Simulation summary

When orthorhombic CaTiO3(010) grown on monoclinic AlGa3N4(010) [wurtzite (11-20)] is calculated with r²SCAN+rVV10, the work of separation W_sep is 2.60 J m-2, the shortest film–substrate distance is 1.90 Å and the dipole potential step across the interface is 0.0302 eV. We ran r²SCAN+rVV10 on orthorhombic Zn2SnO4(100) [spinel (110)] grown on B3 AlSb(110) and found that its work of separation W_sep is 1.75 J m-2, its shortest film–substrate distance is 1.74 Å and its dipole potential step across the interface is 0.292 eV. We ran r²SCAN+rVV10 on cubic RuAl(110) grown on cubic VFeSb(110) (remark: this method failed a lab check: work of separation) and found that its work of separation W_sep is 4.50 J m-2. When P63/mmc K3P(0001) on Pmc21 AlInN2(010) [wurtzite (10-10)], fit 2 is calculated with r²SCAN+rVV10, the work of separation W_sep is 1.01 J m-2, the shortest film–substrate distance is 2.62 Å and the dipole potential step across the interface is -2.11 eV. We ran r²SCAN+rVV10 on ζ-Fe2N-type W2C(010) grown on L12 VRh3(111) and found that its work of separation W_sep is 5.30 J m-2, its shortest film–substrate distance is 2.05 Å and its ΔΦ (W2C relative to VRh3) is -0.376 eV. When P63/mmc CuAlO2(10-10) on Fd-3m Si(100), fit 2 is calculated with r²SCAN+rVV10, the work of separation W_sep is 1.34 J m-2, the shortest film–substrate distance is 1.71 Å and the dipole potential step across the interface is -0.551 eV. We ran r²SCAN+rVV10 on tetragonal TaMoN(001) grown on hexagonal Ru(10-10) and found that its work of separation W_sep is 2.93 J m-2, its shortest film–substrate distance is 2.18 Å and its ΔΦ (TaMoN relative to Ru) is -2.05 eV. We ran r²SCAN+rVV10 on cubic Li2Te(110) grown on tetragonal SnO2(100) and found that its work of separation W_sep is 1.28 J m-2, its shortest film–substrate distance is 1.83 Å and its dipole potential step across the interface is -1.59 eV. When orthorhombic KCuO2(010) grown on trigonal CaI2(0001) is calculated with r²SCAN+rVV10, the work of separation W_sep is 0.137 J m-2, the shortest film–substrate distance is 3.48 Å and the dipole potential step across the interface is -0.253 eV. When body-centered cubic Li(100) grown on antifluorite Rh2P(111), coincidence cell 4 is calculated with r²SCAN+rVV10, the work of separation W_sep is 2.18 J m-2, the shortest film–substrate distance is 2.48 Å and the ΔΦ (Li relative to Rh2P) is -1.59 eV. When rhombohedral B6As(10-11) grown on cubic CdS(110) is calculated with r²SCAN+rVV10, the work of separation W_sep is 1.51 J m-2, the shortest film–substrate distance is 1.95 Å and the dipole potential step across the interface is 1.02 eV. When orthorhombic RuAs2(001) grown on tetragonal CuInS2(101) is calculated with r²SCAN+rVV10, the work of separation W_sep is 1.26 J m-2, the shortest film–substrate distance is 2.27 Å and the dipole potential step across the interface is -0.483 eV. We ran r²SCAN+rVV10 on Cmcm Pd3Te2(010) on Pm-3m NdCd(110) and found that its work of separation W_sep is 2.40 J m-2, its shortest film–substrate distance is 2.78 Å and its ΔΦ (Pd3Te2 relative to NdCd) is 1.11 eV. When face-centered cubic Al(110) grown on orthorhombic PrScO3(100) is calculated with r²SCAN+rVV10 (remark: this method failed a lab check: work of separation), the work of separation W_sep is 1.76 J m-2. When trigonal HfSe2(0001) grown on hexagonal BaAgSb(0001) is calculated with r²SCAN+rVV10, the work of separation W_sep is 0.749 J m-2, the shortest film–substrate distance is 3.15 Å and the dipole potential step across the interface is 3.63 eV. When Fm-3m LaSe(100) on I-42d MgGeAs2(101), fit 3 is calculated with r²SCAN+rVV10 (remark: this method failed a lab check: work of separation), the work of separation W_sep is 1.05 J m-2. When cubic CdTe(110) grown on rhombohedral Al2O3(01-12) is calculated with r²SCAN+rVV10, the work of separation W_sep is 0.536 J m-2, the shortest film–substrate distance is 2.38 Å and the dipole potential step across the interface is 0.322 eV. We ran r²SCAN+rVV10 on face-centered cubic Au(111) grown on trigonal SrGeTeO6(0001) (remark: this method failed a lab check: work of separation) and found that its work of separation W_sep is 0.429 J m-2. When fcc Cu(111) grown on trigonal SrZn2As2(0001) is calculated with r²SCAN+rVV10 (remark: this method failed a lab check: work of separation), the work of separation W_sep is 1.62 J m-2. We ran r²SCAN+rVV10 on cubic Yb(110) grown on cubic BP(110), coincidence cell 3 (remark: this method failed a lab check: work of separation) and found that its work of separation W_sep is 2.44 J m-2. We ran r²SCAN+rVV10 on B3 BeTe(110) grown on orthorhombic LaScO3(100) and found that its work of separation W_sep is 1.72 J m-2, its shortest film–substrate distance is 1.54 Å and its dipole potential step across the interface is 1.58 eV. When B1 KF(100) grown on anosovite-type Ta3N5(110) is calculated with r²SCAN+rVV10, the work of separation W_sep is 0.715 J m-2, the shortest film–substrate distance is 2.08 Å and the dipole potential step across the interface is -2.65 eV. When cubic LaSn3(100) grown on cubic TiN(100) is calculated with r²SCAN+rVV10, the work of separation W_sep is 1.20 J m-2, the shortest film–substrate distance is 2.41 Å and the ΔΦ (LaSn3 relative to TiN) is 0.513 eV. When face-centered cubic Rh(110) grown on fcc Cu(111), coincidence cell 3 is calculated with r²SCAN+rVV10, the work of separation W_sep is 3.74 J m-2, the shortest film–substrate distance is 2.42 Å and the ΔΦ (Rh relative to Cu) is -0.402 eV. We ran r²SCAN+rVV10 on triclinic Ca2V2O7(001) grown on tetragonal CuInS2(110) and found that its work of separation W_sep is 0.569 J m-2, its shortest film–substrate distance is 2.23 Å and its dipole potential step across the interface is -1.09 eV. We ran r²SCAN+rVV10 on orthorhombic BaPd(010) grown on monoclinic ZrO2(110) (remark: this method failed a lab check: work of separation) and found that its work of separation W_sep is 0.939 J m-2. We ran r²SCAN+rVV10 on marcasite-type OsSb2(010) grown on hexagonal MoSe2(0001) and found that its work of separation W_sep is 0.356 J m-2, its shortest film–substrate distance is 3.51 Å and its dipole potential step across the interface is -0.0923 eV. We ran r²SCAN+rVV10 on orthorhombic YSi(010) grown on rhombohedral Al2O3(01-12) (remark: this method failed a lab check: work of separation) and found that its work of separation W_sep is 1.13 J m-2. When tetragonal FeNi(100) grown on cubic GaN(110) is calculated with r²SCAN+rVV10 (remark: this method failed a lab check: work of separation), the work of separation W_sep is 2.48 J m-2. We ran r²SCAN+rVV10 on P-3m1 Ho2O2Se(01-11) on Pm-3m SrTiO3(100) and found that its work of separation W_sep is 1.62 J m-2, its shortest film–substrate distance is 1.99 Å and its dipole potential step across the interface is -0.162 eV. We ran r²SCAN+rVV10 on fcc Co(111) grown on ε-GaSe(0001) (remark: this method failed a lab check: work of separation) and found that its work of separation W_sep is 0.758 J m-2. We ran r²SCAN+rVV10 on cubic Li2S(110) grown on cubic GaN(110) and found that its work of separation W_sep is 0.924 J m-2, its shortest film–substrate distance is 2.02 Å and its dipole potential step across the interface is -0.676 eV.